DFT results

| formula | symmetry | case | method | remark | result |
|---|---|---|---|---|---|
| C6H4Br2O2Se | Pc | - | MS-B86bl | doubtful | reciprocal of the direction-averaged inverse hole effective mass 5.204 m_e |
| Ni2AgCu5 | Pmm2 | -3% uniaxial strain along [100], other dimensions held | HSE | - | density of states N(E) averaged over approximately E_F ± 0.2 eV 0.307 states/eV per atom; strain-induced change in total energy 8.158 meV atom⁻¹; uniaxial normal stress (compression negative) -7.175 GPa |
| Au6ZnGa | Cmmm, #65 | - | BEEF-vdW | - | atomic volume 17.9 A^3/atom |
| Ca2SrUO6 | R-3, #148 | - | MACE-MPA-0 (machine-learned potential) | - | lowest zone-center optical phonon frequency (negative if imaginary) 114.2 cm⁻¹ |